a-Zr₁₇.₅La₁₀.₅Hf₇O₆₄.₉
functional: r²SCAN+rVV10
remark: a learned potential made the glass; this method failed its lab check; its conductivities tend to be low
AF thermal conductivity at 600 K: 0.973 W m-1 K-1

a-GeAsTe (atomic ratio Ge:As:Te = 27:20:53)
functional: r²SCAN+rVV10
remark: a learned potential made the glass
material density: 5.29 g cm⁻³

a-W₅SiB₄
functional: r2SCAN meta-GGA
remark: a learned potential made the glass
material density: 13.9 g cm⁻³

a-In₃₇.₆Ga₂.₄O₆₀
functional: r2SCAN meta-GGA
remark: a learned potential made the glass
static relative permittivity εr: 15.035

a-GeAsTeSe (atomic ratio Ge:As:Te:Se = 28:41:24:7)
functional: r²SCAN+rVV10
remark: a learned potential made the glass; its conductivities tend to be high
Cahill-Pohl minimum thermal conductivity at 300 K: 0.34 W m-1 K-1
Cahill-Pohl lower limit to the thermal conductivity at high T: 0.35 W m-1 K-1
longitudinal wave velocity: 2.71 km/s
transverse sound velocity vt: 1.52 km/s

amorphous Si69Ti13B11Al7 oxide
functional: r²SCAN+rVV10
remark: a learned potential made the glass; this method failed its lab check; its conductivities tend to be low
AF thermal conductivity at 100 K: 0.434 W m-1 K-1
AF thermal conductivity at 150 K: 0.598 W m-1 K-1
AF thermal conductivity at 200 K: 0.712 W m-1 K-1
AF thermal conductivity at 250 K: 0.795 W m-1 K-1
AF thermal conductivity at 400 K: 0.945 W m-1 K-1
AF thermal conductivity at 500 K: 1.00 W m-1 K-1

amorphous Si50Al40Ti10 oxide
functional: r²SCAN+rVV10
remark: a learned potential made the glass
Cahill-Pohl minimum thermal conductivity at 300 K: 1.2 W m-1 K-1
Cahill-Pohl lower limit to the thermal conductivity at high T: 1.4 W m-1 K-1
longitudinal wave velocity: 6.51 km/s
transverse sound velocity vt: 3.76 km/s

amorphous Sb42As19Se39
functional: r²SCAN+rVV10
remark: a learned potential made the glass
harmonic cV at 500 K: 0.256 J g⁻¹ K⁻¹
harmonic cV at 600 K: 0.257 J g⁻¹ K⁻¹

amorphous In46Ga37Sn17 oxide
functional: r²SCAN+rVV10
remark: a learned potential made the glass; this method failed its lab check; its conductivities tend to be low
AF thermal conductivity at 600 K: 0.883 W m-1 K-1

a-GeAsSe (atomic ratio Ge:As:Se = 35:17:48)
functional: r²SCAN+rVV10
remark: a learned potential made the glass; this method failed its lab check; its conductivities tend to be low
AF thermal conductivity at 100 K: 0.161 W m-1 K-1
AF thermal conductivity at 150 K: 0.172 W m-1 K-1
AF thermal conductivity at 200 K: 0.177 W m-1 K-1
AF thermal conductivity at 250 K: 0.180 W m-1 K-1
AF thermal conductivity at 400 K: 0.183 W m-1 K-1
AF thermal conductivity at 500 K: 0.184 W m-1 K-1

a-Si₁₆.₃Al₈.₈Ti₇.₁B₃.₂O₆₄.₇
functional: r²SCAN+rVV10
remark: a learned potential made the glass
material density: 2.625 g cm⁻³
Young's modulus (Y): 72.134 GPa
⟨CN_cation⟩: 4.156
average bond distance: 1.700 Å
formation energy relative to the pure elements: -3.012 eV atom⁻¹

amorphous Ga17Te77Se6
functional: r²SCAN+rVV10
remark: a learned potential made the glass; this method failed its lab check; its conductivities tend to be low
AF thermal conductivity at 600 K: 0.132 W m-1 K-1

a-SnO₂, H at the O position, mean over sites, Fermi level at the valence band's top, against H2 molecules and O2 molecules
functional: HSE06 hybrid DFT
remark: this method failed its lab check; a learned potential made the glass
defect formation enthalpy in charge state +1: 0.00 eV

a-Si₂₇.₈Zn₈.₃O₆₃.₉
functional: r²SCAN+rVV10
remark: a learned potential made the glass
material density: 2.653 g cm⁻³
Young's modulus (Y): 60.755 GPa
⟨CN_cation⟩: 3.954
average bond distance: 1.697 Å
formation energy relative to the pure elements: -2.709 eV atom⁻¹

a-Al₂₃.₆La₁₆.₄O₆₀
functional: r²SCAN+rVV10
remark: a learned potential made the glass
Born effective charge averaged over Al atoms: 2.66 e
Born effective charge averaged over La atoms: 3.95 e
Born effective charge averaged over O atoms: -2.13 e

a-Al₂₃.₆Si₉.₅K₈.₃O₅₈.₆
functional: r²SCAN+rVV10
remark: a learned potential made the glass; the cells have voids; this method failed its lab check; its conductivities tend to be low
AF thermal conductivity at 600 K: 1.00 W m-1 K-1

amorphous Sb24S28Te26Se22
functional: r²SCAN+rVV10
remark: a learned potential made the glass
material density: 4.83 g cm⁻³

a-Sn₁₄.₅Al₁₁.₅Ga₁₁.₁O₆₂.₉
functional: r²SCAN+rVV10
remark: a learned potential made the glass; this method failed its lab check; its conductivities tend to be low
Allen-Feldman thermal conductivity at 300 K: 0.873 W m-1 K-1
thermal diffusivity at 300 K: 0.348 mm²/s

amorphous Ta54Si10Te36 oxide
functional: r²SCAN+rVV10
remark: a learned potential made the glass
material density: 6.32 g cm⁻³

a-Zn₂₈.₄Ge₁₀Ga₅.₂O₅₆.₃
functional: r²SCAN+rVV10
remark: a learned potential made the glass
material density: 5.121 g cm⁻³
Young's modulus (Y): 83.845 GPa
⟨CN_cation⟩: 4.238
average bond distance: 1.925 Å
formation energy relative to the pure elements: -1.683 eV atom⁻¹

a-Si₂₈.₆Na₉.₅O₆₁.₉
functional: r²SCAN+rVV10
remark: a learned potential made the glass
Cahill-Pohl minimum thermal conductivity at 300 K: 1.0 W m-1 K-1
Cahill-Pohl lower limit to the thermal conductivity at high T: 1.1 W m-1 K-1
longitudinal wave velocity: 5.34 km/s
transverse sound velocity vt: 3.20 km/s

a-La₂₄.₄Al₁₅.₆O₆₀
functional: r²SCAN+rVV10
remark: a learned potential made the glass
harmonic cV at 100 K: 0.184 J g⁻¹ K⁻¹
harmonic cV at 150 K: 0.266 J g⁻¹ K⁻¹
harmonic cV at 200 K: 0.327 J g⁻¹ K⁻¹
harmonic cV at 250 K: 0.371 J g⁻¹ K⁻¹
harmonic cV at 300 K: 0.404 J g⁻¹ K⁻¹
harmonic cV at 400 K: 0.446 J g⁻¹ K⁻¹

a-Si–B–O–N (28.4 at.% Si, 8 at.% B, 53.5 at.% O and 10.2 at.% N)
functional: r²SCAN+rVV10
remark: a learned potential made the glass
longitudinal wave velocity: 6.56 km/s
transverse sound velocity vt: 3.81 km/s

amorphous ZnSnO3
functional: r²SCAN+rVV10
remark: a learned potential made the glass; this method failed its lab check; its conductivities tend to be low
AF thermal conductivity at 100 K: 0.465 W m-1 K-1
AF thermal conductivity at 150 K: 0.614 W m-1 K-1
AF thermal conductivity at 200 K: 0.716 W m-1 K-1
AF thermal conductivity at 250 K: 0.787 W m-1 K-1
AF thermal conductivity at 400 K: 0.896 W m-1 K-1
AF thermal conductivity at 500 K: 0.928 W m-1 K-1